Relaxed structures from a DFT study of a Ga vacancy near the interface of SiO2 on the polar faces of GaN

They can include metastable forms and reference structures, such as a clean host or a free molecule. Learned potentials proposed many of the starting structures, and made any amorphous part.

A periodic cell (Ga78H6N75O73Si33, charge +1, net moment 2 μB), relaxed in r2SCAN:
265
Lattice="11.4786 0 0 -0.4415 11.4701 0 0.483 -0.349 25.1699" pbc="T T T"
N 2.272 8.872 0.436
N 8.407 7.218 0.483
N 4.552 11.127 0.641
N 9.338 4.201 0.711
N 3.181 5.741 0.721
N 0.073 6.502 0.696
N 5.363 8.017 0.713
N 6.194 4.9 0.766
N 10.689 9.598 0.812
N 7.688 10.364 0.848
N 1.85 0.469 0.879
N 10.279 1.207 0.926
N 7.153 1.94 0.916
N 0.974 3.492 0.896
N 4.052 2.749 1.015
Ga 1.841 7.084 1.217
Ga 10.197 7.768 1.179
Ga 4.028 9.358 1.24
Ga 7.964 5.451 1.254
Ga 7.159 8.56 1.316
Ga 1.006 10.093 1.34
Ga 6.724 0.123 1.395
Ga 3.678 0.902 1.374
Ga 8.936 2.446 1.442
Ga 11.075 4.77 1.36
Ga 4.94 6.215 1.401
Ga 0.527 1.719 1.524
Ga 5.835 3.2 1.539
Ga 2.719 4.036 1.494
Ga 9.422 10.902 1.494
N 1.846 7.06 3.197
N 10.15 7.821 3.15
N 11.089 4.758 3.337
N 7.995 5.498 3.254
N 7.14 8.548 3.274
N 4.03 9.316 3.274
N 1.006 10.049 3.329
N 6.712 0.121 3.361
N 3.638 0.912 3.365
N 8.909 2.44 3.4
N 2.719 4.038 3.449
N 4.906 6.269 3.366
N 9.393 10.852 3.425
N 0.557 1.695 3.454
N 5.818 3.198 3.459
Ga 0.043 6.61 3.844
Ga 8.456 7.264 3.896
Ga 5.384 8.064 3.932
Ga 10.702 9.522 3.931
Ga 1.879 0.371 3.982
Ga 10.254 1.175 4.027
Ga 7.145 1.904 4.014
Ga 4.032 2.707 4.028
Ga 0.936 3.511 4.018
Ga 9.319 4.249 3.956
Ga 6.254 5.006 3.986
Ga 3.113 5.854 4
Ga 2.3 8.749 3.97
Ga 7.607 10.32 3.966
Ga 4.5 11.086 3.973
N 1.877 0.297 5.941
N 9.29 4.207 5.91
N 6.22 5.011 5.939
N 8.485 7.236 5.868
N 5.461 8.064 5.904
N 10.746 9.461 5.894
N 7.633 10.32 5.928
N 4.494 11.069 5.943
N 10.273 1.137 5.978
N 7.116 1.902 5.955
N 3.993 2.756 5.984
N 0.926 3.504 5.955
N 3.062 6.058 6.058
N 2.385 8.515 6.064
Ga 8.895 2.406 6.544
Ga 10.248 7.687 6.509
Ga 9.418 10.783 6.55
Ga 6.73 0.108 6.577
Ga 3.615 0.899 6.574
Ga 0.578 1.645 6.575
Ga 5.809 3.217 6.571
Ga 2.65 4.072 6.601
Ga 11.024 4.696 6.621
Ga 7.999 5.487 6.59
Ga 4.978 6.335 6.613
N 2.064 7.089 6.588
Ga 7.214 8.549 6.575
Ga 4.153 9.277 6.617
Ga 0.995 9.969 6.603
N 2.011 7.057 8.128
N 6.774 0.119 8.532
N 3.648 0.892 8.518
N 0.62 1.641 8.524
N 8.918 2.424 8.468
N 5.843 3.215 8.513
N 2.713 4.011 8.517
N 11.141 4.644 8.539
N 10.283 7.776 8.456
N 7.229 8.542 8.534
N 9.453 10.787 8.494
N 8.035 5.485 8.55
N 5.026 6.277 8.553
N 4.175 9.311 8.567
N 1.031 10.061 8.552
Ga 0.196 6.487 8.863
Ga 10.276 1.153 9.024
Ga 7.163 1.928 9.145
Ga 4.053 2.717 9.077
Ga 3.259 5.764 9.135
Ga 2.381 8.792 9.085
Ga 4.56 11.133 9.15
Ga 1.918 0.375 9.239
Ga 0.991 3.413 9.23
Ga 9.352 4.186 9.152
Ga 8.53 7.255 9.192
Ga 5.503 8.024 9.24
Ga 10.761 9.518 9.208
Ga 7.692 10.327 9.179
Ga 6.278 4.962 9.256
N 0.286 6.513 10.75
N 10.25 1.169 10.897
N 3.999 2.749 10.956
N 3.244 5.772 11.05
N 2.393 8.77 11.026
N 7.137 1.941 11.088
N 9.37 4.188 11.076
N 7.76 10.352 11.122
N 4.547 11.139 11.126
N 0.927 3.405 11.236
N 8.538 7.256 11.156
N 5.512 8.045 11.241
N 10.813 9.468 11.235
N 1.945 0.391 11.278
N 6.233 4.94 11.255
Ga 11.137 4.838 11.546
Ga 4.141 9.325 11.485
Ga 10.393 7.57 11.617
Ga 6.818 0.145 11.72
Ga 0.445 1.546 11.739
Ga 8.937 2.398 11.678
Ga 5.734 3.104 11.745
Ga 1.913 6.99 11.747
Ga 9.557 10.89 11.687
Ga 3.762 1.038 11.762
Ga 2.744 4.003 11.79
Ga 8.036 5.44 11.767
Ga 4.934 6.257 11.948
Ga 7.305 8.604 11.902
Ga 1.123 10.013 11.887
O 10.673 6.067 12.98
O 10.99 0.316 13.185
O 4.902 2.024 13.208
H 2.81 4.025 13.312
H 1.683 6.934 13.251
O 8.947 1.961 13.433
O 6.673 -0.188 13.455
O 8.233 5.322 13.547
O 1.557 9.775 13.617
O 7.436 8.917 13.692
O 4.833 6.336 13.765
Si 9.67 5.591 14.201
Si 9.848 0.914 14.261
Si 7.104 10.336 14.42
O 8.537 11.098 14.747
Si 5.002 2.424 14.813
O 6.108 3.634 14.831
O 3.228 8.082 14.84
O 10.222 4.246 14.878
Si 2.441 9.492 14.925
O 3.583 10.654 14.974
Si 3.973 6.669 15.097
O 9.697 6.825 15.245
O 3.56 2.927 15.331
O 2.848 5.497 15.315
O 10.615 1.681 15.454
O 1.032 3.489 15.646
O 5.481 1.203 15.745
O 6.134 10.231 15.727
Si 10.941 3.213 15.897
Si 2.53 4.029 15.925
O 7.423 5.853 15.99
Si 4.776 11.085 15.993
Si 6.824 4.327 16.12
O 1.566 9.518 16.269
Si 8.578 6.95 16.401
O 4.833 6.802 16.501
O 8.246 8.53 16.608
O 7.95 3.307 16.659
O 10.548 9.884 16.851
O 5.661 4.456 17.249
O 10.39 3.387 17.425
O 2.632 4.12 17.511
Si 0.542 9.583 17.494
Si 9.063 9.653 17.467
O 4.262 10.818 17.501
O 8.15 10.976 17.655
Si 5.312 5.945 17.818
O 9.165 6.479 17.832
Si 8.863 3.218 18.007
O 0.55 8.166 18.302
O 0.989 10.788 18.503
O 6.645 6.44 18.644
O 8.624 1.829 18.781
Si 2.787 4.88 18.911
O 4.102 5.833 18.877
Si 4.923 -0.17 19.034
Si 8.057 0.329 18.965
Si 8.177 5.982 19.023
O 9.391 9.184 18.99
O 6.468 0.285 19.133
O 8.393 4.373 19.052
O 1.502 5.813 19.22
O 4.044 1.167 19.311
Si 1.02 7.309 19.601
Si 1.24 -0.125 20.022
O 2.97 3.675 19.953
O 4.079 10.051 20.017
O 1.66 1.427 20.227
O 2.286 8.075 20.249
Si 3.146 2.112 20.285
Si 9.467 10.104 20.331
O 8.199 11.099 20.314
O 8.628 6.632 20.424
O 10.743 11.087 20.434
O 11.258 7.137 20.658
Si 2.901 9.403 20.941
O 1.733 10.517 21.046
Si 9.785 7.374 21.281
O 9.505 8.962 21.463
O 3.913 2.194 21.706
O 5.309 0.045 22.358
O 3.241 8.956 22.478
Si 4.795 1.484 22.834
O 9.633 6.761 22.806
O 4.888 4.473 23.498
O 11.023 4.593 23.542
O 1.109 7.655 23.504
O 5.693 8.97 23.452
O 6.011 2.238 23.613
O 9.732 2.233 23.637
O 2.29 5.032 23.566
O 8.322 4.428 23.652
O 6.929 6.575 23.651
O 7.749 -0.231 23.826
O 1.093 1.214 23.77
O 4.232 6.91 23.814
Si 2.267 8.721 23.768
O 8.291 8.652 23.809
Ga 5.563 10.711 23.801
O 9.88 10.67 23.833
Ga 0.728 5.904 23.899
Si 8.488 7.063 23.91
O 1.608 10.215 23.877
O 3.673 1.04 23.995
Ga 6.564 4.007 23.975
Ga 10.825 0.909 24.113
Si 9.752 3.776 24.05
Si 3.741 5.376 24.087
Si 5.69 7.559 24.103
Si 8.412 10.181 24.24
Si 2.28 0.288 24.281
H 1.489 3.09 25.042
H 11.139 9.408 24.969
H 7.601 1.559 25.059
H 4.59 2.434 25.167

A periodic cell (Ga78H6N75O73Si33, charge -3), relaxed in r2SCAN:
265
Lattice="11.4786 0 0 -0.4415 11.4701 0 0.483 -0.349 25.1699" pbc="T T T"
N 2.292 8.886 0.415
N 8.452 7.246 0.502
N 4.589 11.154 0.592
N 9.374 4.223 0.678
N 6.249 4.918 0.727
N 3.219 5.767 0.693
N 0.111 6.516 0.699
N 5.41 8.055 0.667
N 1.888 0.504 0.834
N 1.008 3.505 0.824
N 10.705 9.611 0.798
N 7.718 10.395 0.822
N 10.312 1.229 0.899
N 7.194 1.964 0.889
N 4.112 2.757 0.955
Ga 4.067 9.383 1.231
Ga 8.013 5.473 1.287
Ga 1.875 7.093 1.288
Ga 10.256 7.781 1.264
Ga 7.193 8.588 1.343
Ga 1.022 10.128 1.334
Ga 6.753 0.154 1.399
Ga 3.716 0.922 1.378
Ga 8.974 2.477 1.447
Ga 2.76 4.034 1.444
Ga 11.122 4.775 1.369
Ga 4.991 6.242 1.375
Ga 0.565 1.748 1.512
Ga 5.876 3.229 1.536
Ga 9.453 10.925 1.5
N 1.896 7.086 3.224
N 10.246 7.829 3.215
N 4.096 9.355 3.191
N 6.749 0.165 3.341
N 3.68 0.927 3.334
N 2.761 4.014 3.349
N 11.149 4.753 3.294
N 8.064 5.539 3.256
N 4.995 6.303 3.285
N 7.193 8.581 3.276
N 1.012 10.111 3.26
N 0.585 1.717 3.416
N 8.951 2.483 3.383
N 5.869 3.238 3.436
N 9.414 10.892 3.411
Ga 5.405 8.087 3.928
Ga 1.912 0.403 3.985
Ga 10.291 1.217 4.029
Ga 7.19 1.948 4.021
Ga 4.076 2.734 4.023
Ga 1.005 3.525 4.008
Ga 9.393 4.29 3.986
Ga 6.307 5.054 4.004
Ga 3.205 5.829 4.013
Ga 0.13 6.569 3.958
Ga 8.525 7.306 3.957
Ga 2.344 8.834 3.986
Ga 10.746 9.575 3.953
Ga 7.634 10.358 3.979
Ga 4.535 11.1 3.982
N 3.365 5.702 5.842
N -0.044 6.527 5.805
N 2.403 9.033 5.823
N 1.885 0.454 5.923
N 1.006 3.512 5.933
N 9.379 4.255 5.924
N 6.355 5.046 5.937
N 8.487 7.342 5.911
N 5.436 8.095 5.886
N 10.743 9.611 5.899
N 7.646 10.374 5.926
N 4.59 11.132 5.931
N 10.293 1.211 5.968
N 7.191 1.96 5.95
N 4.1 2.702 5.957
Ga 3.668 0.914 6.528
Ga 8.95 2.494 6.546
Ga 5.866 3.272 6.544
Ga 2.776 4.098 6.525
Ga 11.181 4.836 6.508
Ga 10.318 7.811 6.52
Ga 1.06 10.08 6.527
Ga 9.427 10.868 6.531
Ga 6.768 0.178 6.565
Ga 0.605 1.734 6.556
Ga 8.091 5.553 6.576
Ga 4.952 6.311 6.556
Ga 7.175 8.592 6.557
Ga 4.073 9.315 6.551
N 6.793 0.187 8.529
N 3.68 0.944 8.493
N 0.624 1.715 8.536
N 8.95 2.487 8.485
N 5.887 3.269 8.509
N 2.776 4.05 8.47
N 11.157 4.777 8.468
N 5.03 6.31 8.543
N 10.277 7.851 8.514
N 7.205 8.607 8.534
N 1.051 10.142 8.515
N 9.437 10.88 8.488
N 8.068 5.543 8.56
N 1.947 7.075 8.596
N 4.152 9.356 8.551
Ga 10.289 1.219 9.037
Ga 4.082 2.776 9.032
Ga 0.222 6.576 8.995
Ga 7.195 1.988 9.14
Ga 1.03 3.552 9.086
Ga 9.418 4.261 9.126
Ga 3.22 5.843 9.141
Ga 8.516 7.326 9.149
Ga 2.344 8.796 9.093
Ga 10.783 9.627 9.113
Ga 4.57 11.16 9.095
Ga 1.952 0.42 9.151
Ga 6.295 5.034 9.227
Ga 5.464 8.062 9.19
Ga 7.686 10.381 9.159
N 4.046 2.803 10.929
N 10.305 1.231 10.959
N 0.148 6.563 10.975
N 7.176 1.983 11.109
N 0.994 3.528 11.074
N 9.399 4.215 11.063
N 3.265 5.802 11.115
N 2.383 8.866 11.107
N 10.825 9.616 11.13
N 7.75 10.406 11.112
N 4.564 11.193 11.082
N 8.509 7.324 11.177
N 5.495 8.089 11.242
N 1.978 0.451 11.281
N 6.273 5.006 11.28
Ga 0.577 1.724 11.423
Ga 10.328 7.809 11.4
Ga 4.134 9.385 11.45
Ga 11.152 4.825 11.642
Ga 6.809 0.186 11.704
Ga 3.793 1.091 11.704
Ga 8.969 2.447 11.725
Ga 5.768 3.165 11.696
Ga 9.536 10.938 11.7
Ga 2.771 4.052 11.76
Ga 8.094 5.479 11.764
Ga 1.903 7.046 11.763
Ga 7.264 8.665 11.884
Ga 1.105 10.081 11.897
Ga 4.929 6.303 11.959
O 4.886 2.036 13.195
O 10.688 -0.068 13.345
H 2.702 3.88 13.28
H 1.751 6.965 13.282
O 11.102 5.257 13.408
O 6.124 11.268 13.436
O 8.956 1.935 13.479
O 8.406 5.258 13.525
O 7.406 8.961 13.693
O 1.358 9.696 13.662
O 4.787 6.349 13.812
Si 9.724 0.791 14.329
Si 9.799 5.309 14.321
Si 6.965 10.335 14.437
Si 4.933 2.379 14.794
O 6.084 3.543 14.905
Si 2.295 9.437 14.923
O 3.405 10.636 14.948
O 3.143 8.055 14.97
O 8.251 11.182 14.995
Si 3.9 6.63 15.126
O 3.476 2.886 15.298
O 2.767 5.452 15.336
O 9.758 6.667 15.263
O 9.881 4.076 15.36
O 10.605 1.519 15.497
O 5.35 1.138 15.741
O 5.929 10.121 15.69
O 0.91 3.443 15.773
Si 2.442 3.974 15.913
O 7.439 5.694 16.029
Si 4.612 11.025 15.959
Si 10.847 3.016 16.07
Si 6.811 4.188 16.203
O 1.45 9.49 16.295
Si 8.616 6.792 16.39
O 4.772 6.704 16.549
O 8.224 8.368 16.609
O 7.844 3.113 16.827
O 10.431 9.854 16.891
O 5.63 4.362 17.311
O 2.666 4.031 17.497
Si 8.949 9.542 17.477
Si 0.435 9.566 17.511
O 4.11 10.756 17.477
O 10.343 3.036 17.641
O 7.981 10.822 17.724
Si 5.275 5.851 17.852
O 9.155 6.342 17.858
Si 8.785 3.03 18.15
O 0.47 8.164 18.349
O 0.885 10.789 18.5
O 6.622 6.337 18.676
Si 2.733 4.803 18.891
O 4.075 5.724 18.933
Si 4.759 -0.224 19.002
Si 7.902 0.167 19.042
O 8.472 1.672 18.956
O 9.296 9.069 18.999
O 8.368 4.261 19.138
O 1.444 5.762 19.096
Si 8.158 5.873 19.052
O 6.311 0.165 19.166
O 3.911 1.141 19.233
Si 0.971 7.232 19.58
Si 1.113 -0.205 20.044
O 2.786 3.604 19.955
O 3.884 10.031 20
O 2.266 7.932 20.243
O 1.615 1.306 20.344
Si 3.071 2.055 20.289
Si 9.375 10.002 20.332
O 8.611 6.551 20.443
O 8.032 10.893 20.372
O 10.58 11.082 20.364
O 11.237 7.003 20.648
Si 2.776 9.301 20.945
O 1.5 10.296 21.027
Si 9.782 7.28 21.299
O 9.553 8.877 21.454
O 3.972 2.178 21.616
O 5.327 0.033 22.336
O 3.212 8.912 22.455
Si 4.833 1.486 22.788
O 9.647 6.728 22.829
O 5.732 8.981 23.375
O 6.058 2.256 23.519
O 4.912 4.48 23.487
O 11.063 4.612 23.512
O 2.331 5.093 23.518
O 1.092 7.685 23.498
O 9.797 2.256 23.585
O 8.355 4.407 23.591
O 6.981 6.597 23.638
O 1.118 1.208 23.701
O 7.782 -0.228 23.769
O 4.292 6.926 23.774
Si 2.271 8.725 23.797
O 8.347 8.671 23.788
O 1.666 10.245 23.837
Ga 5.593 10.715 23.797
O 9.903 10.695 23.783
O 3.684 1.095 23.922
Ga 0.76 5.923 23.937
Si 8.528 7.087 23.949
Si 9.789 3.793 24.034
Ga 6.599 4.022 23.971
Ga 10.858 0.925 24.115
Si 3.778 5.406 24.082
Si 5.738 7.589 24.08
Si 8.446 10.203 24.23
Si 2.313 0.317 24.257
H 7.65 1.583 25.034
H 1.5 3.097 24.972
H 11.132 9.381 24.953
H 4.664 2.423 25.111

A periodic cell (Ga78H6N75O73Si33, charge -2, net moment 1 μB), relaxed in r2SCAN:
265
Lattice="11.4786 0 0 -0.4415 11.4701 0 0.483 -0.349 25.1699" pbc="T T T"
N 2.294 8.866 0.432
N 8.451 7.226 0.509
N 4.584 11.135 0.61
N 9.374 4.204 0.693
N 6.243 4.901 0.746
N 3.215 5.751 0.715
N 0.113 6.499 0.716
N 5.404 8.034 0.687
N 1.883 0.481 0.847
N 1.008 3.487 0.847
N 10.705 9.588 0.815
N 7.714 10.379 0.837
N 10.309 1.21 0.906
N 7.191 1.946 0.9
N 4.105 2.741 0.975
Ga 4.061 9.364 1.247
Ga 8.01 5.454 1.287
Ga 1.873 7.078 1.306
Ga 10.254 7.758 1.274
Ga 7.19 8.57 1.344
Ga 1.025 10.104 1.343
Ga 6.75 0.135 1.406
Ga 3.71 0.903 1.383
Ga 11.12 4.759 1.382
Ga 4.985 6.222 1.395
Ga 0.562 1.726 1.517
Ga 8.972 2.456 1.45
Ga 5.873 3.209 1.543
Ga 2.757 4.021 1.464
Ga 9.45 10.907 1.503
N 10.244 7.799 3.233
N 4.085 9.33 3.217
N 3.675 0.904 3.346
N 11.145 4.731 3.313
N 8.058 5.513 3.261
N 4.981 6.276 3.314
N 1.89 7.063 3.252
N 7.188 8.557 3.281
N 1.015 10.083 3.28
N 6.746 0.139 3.353
N 0.581 1.69 3.426
N 8.948 2.454 3.391
N 5.865 3.211 3.448
N 2.761 3.999 3.377
N 9.411 10.867 3.417
Ga 5.404 8.065 3.933
Ga 1.906 0.379 3.99
Ga 10.287 1.189 4.036
Ga 7.188 1.92 4.024
Ga 4.073 2.706 4.027
Ga 1 3.496 4.011
Ga 9.382 4.261 3.982
Ga 6.306 5.025 4.004
Ga 3.192 5.812 4.043
Ga 0.126 6.543 3.981
Ga 8.514 7.28 3.952
Ga 2.337 8.806 4.015
Ga 10.742 9.553 3.952
Ga 7.633 10.332 3.983
Ga 4.534 11.08 3.983
N -0.028 6.497 5.846
N 1.881 0.418 5.936
N 1.002 3.475 5.939
N 9.363 4.221 5.924
N 6.344 5.013 5.942
N 3.333 5.696 5.9
N 8.476 7.307 5.906
N 5.435 8.069 5.897
N 2.389 8.974 5.878
N 10.74 9.582 5.899
N 7.646 10.342 5.935
N 4.583 11.106 5.937
N 10.289 1.176 5.981
N 7.184 1.927 5.957
N 4.091 2.677 5.967
Ga 3.661 0.884 6.535
Ga 8.944 2.457 6.548
Ga 5.862 3.237 6.546
Ga 2.766 4.051 6.532
Ga 11.161 4.782 6.492
Ga 10.294 7.788 6.5
Ga 4.083 9.297 6.55
Ga 1.04 10.055 6.542
Ga 9.427 10.831 6.547
Ga 6.767 0.144 6.568
Ga 0.599 1.699 6.563
Ga 8.083 5.524 6.578
Ga 4.965 6.284 6.553
Ga 7.179 8.562 6.564
N 6.795 0.148 8.534
N 3.671 0.903 8.502
N 0.621 1.685 8.548
N 8.946 2.447 8.491
N 5.876 3.232 8.51
N 2.761 4.009 8.488
N 11.149 4.719 8.459
N 5.04 6.282 8.541
N 10.267 7.82 8.479
N 7.217 8.57 8.544
N 1.029 10.106 8.544
N 9.45 10.829 8.51
N 8.068 5.512 8.564
N 1.968 7.046 8.614
N 4.165 9.326 8.555
Ga 0.163 6.533 8.897
Ga 10.287 1.174 9.043
Ga 4.078 2.728 9.041
Ga 7.188 1.95 9.137
Ga 1.015 3.507 9.114
Ga 9.399 4.219 9.122
Ga 3.28 5.759 9.142
Ga 2.37 8.837 9.097
Ga 4.576 11.136 9.104
Ga 1.938 0.393 9.172
Ga 6.301 4.992 9.222
Ga 8.532 7.294 9.179
Ga 5.484 8.033 9.197
Ga 10.768 9.552 9.181
Ga 7.693 10.346 9.172
N 0.25 6.538 10.813
N 4.026 2.765 10.937
N 10.296 1.181 10.957
N 7.163 1.951 11.099
N 0.966 3.499 11.144
N 9.391 4.191 11.078
N 3.275 5.778 11.09
N 2.398 8.825 11.081
N 7.76 10.371 11.125
N 4.564 11.162 11.092
N 8.536 7.274 11.18
N 5.514 8.059 11.242
N 10.817 9.494 11.21
N 1.966 0.416 11.286
N 6.249 4.962 11.259
Ga 0.548 1.672 11.488
Ga 4.156 9.353 11.454
Ga 11.139 4.865 11.557
Ga 10.382 7.623 11.604
Ga 6.819 0.153 11.711
Ga 3.785 1.052 11.718
Ga 8.959 2.406 11.706
Ga 5.757 3.124 11.704
Ga 1.924 7.015 11.733
Ga 9.553 10.88 11.723
Ga 2.773 4.024 11.765
Ga 8.053 5.45 11.754
Ga 7.297 8.624 11.893
Ga 1.1 10.038 11.895
Ga 4.947 6.28 11.952
O 10.688 6.011 13.05
O 4.892 2.021 13.2
H 1.714 6.924 13.245
O 10.738 0.004 13.33
H 2.747 3.93 13.292
O 6.132 11.227 13.437
O 8.895 1.912 13.456
O 8.216 5.29 13.551
O 1.421 9.713 13.65
O 7.433 8.931 13.702
O 4.793 6.37 13.793
Si 9.648 5.549 14.218
Si 9.721 0.816 14.311
Si 6.992 10.311 14.439
Si 4.96 2.387 14.796
O 6.061 3.6 14.867
O 3.146 8.067 14.945
Si 2.327 9.466 14.936
O 10.148 4.208 14.955
O 3.443 10.658 14.978
O 8.293 11.162 14.963
Si 3.915 6.654 15.115
O 3.516 2.886 15.331
O 2.801 5.46 15.318
O 9.646 6.785 15.274
O 10.563 1.618 15.456
O 5.419 1.156 15.735
O 0.98 3.44 15.678
O 5.964 10.123 15.7
Si 10.884 3.139 15.911
Si 2.484 3.988 15.915
O 7.367 5.808 16.02
Si 4.662 11.046 15.976
Si 6.777 4.281 16.151
O 1.463 9.523 16.292
Si 8.523 6.906 16.415
O 4.77 6.746 16.539
O 8.163 8.479 16.635
O 7.901 3.259 16.694
O 10.442 9.883 16.873
O 5.625 4.404 17.294
O 10.348 3.295 17.458
O 2.618 4.08 17.504
Si 0.441 9.588 17.508
Si 8.957 9.627 17.48
O 4.175 10.796 17.499
O 8.009 10.92 17.697
Si 5.263 5.893 17.848
O 9.112 6.44 17.852
Si 8.818 3.161 18.035
O 0.468 8.172 18.32
O 0.886 10.797 18.514
O 6.596 6.388 18.68
O 8.554 1.78 18.818
Si 2.722 4.842 18.905
O 4.058 5.771 18.916
Si 4.822 -0.178 19.025
Si 7.954 0.29 19.003
Si 8.136 5.939 19.049
O 9.305 9.162 19.001
O 8.363 4.329 19.076
O 6.363 0.286 19.162
O 1.439 5.798 19.155
O 3.933 1.16 19.26
Si 0.968 7.286 19.587
O 2.834 3.641 19.96
O 3.977 10.053 20.012
Si 1.153 -0.162 20.054
O 2.26 8.019 20.22
O 1.611 1.371 20.306
Si 3.085 2.087 20.297
Si 9.385 10.077 20.346
O 8.095 11.047 20.344
O 8.599 6.593 20.442
O 10.64 11.09 20.433
O 11.222 7.101 20.651
Si 2.834 9.353 20.946
O 1.612 10.409 21.04
Si 9.759 7.338 21.301
O 9.475 8.928 21.46
O 3.957 2.184 21.646
O 5.323 0.031 22.349
O 3.228 8.911 22.455
Si 4.825 1.482 22.807
O 9.639 6.749 22.82
O 5.721 8.969 23.401
O 6.051 2.248 23.542
O 4.913 4.476 23.502
O 11.052 4.615 23.525
O 2.327 5.061 23.544
O 1.113 7.662 23.501
O 9.796 2.247 23.597
O 8.355 4.409 23.615
O 1.116 1.186 23.713
O 6.97 6.58 23.651
O 7.775 -0.241 23.785
O 4.276 6.916 23.795
Si 2.288 8.705 23.796
O 8.326 8.655 23.813
Ga 5.586 10.706 23.807
O 9.898 10.676 23.8
O 3.683 1.078 23.945
Ga 0.764 5.909 23.949
O 1.67 10.22 23.852
Si 9.789 3.783 24.046
Ga 6.597 4.014 23.983
Si 8.52 7.07 23.953
Ga 10.854 0.909 24.118
Si 3.773 5.391 24.1
Si 5.728 7.573 24.097
Si 8.438 10.188 24.243
Si 2.311 0.294 24.266
H 7.642 1.564 25.045
H 1.506 3.084 24.994
H 11.137 9.357 24.969
H 4.654 2.412 25.131
